Computed values

Compound; Symmetry; Theory; Volume [Å³/atom]
Cs2NaNF6; Fm-3m; HSE06; 16